SiH2CH3 adsorbed on Si-terminated tetragonal MoSi2(112) precovered with 9.7 CO per nm², 1.24 nm² cell by rev-vdW-DF2 (remark: the surface itself rearranges; an adsorbed state may be short-lived; the layer has a lower arrangement that the search missed; may include a further rebuilding of the surface) -> nearest-neighbour distance from adsorbate Si to surface Si 2.41 angstrom, intra-adsorbate C–H bond length 1.10 angstrom, intra-adsorbate C–Si bond length 1.87 angstrom, intra-adsorbate Si–H bond length 1.49 angstrom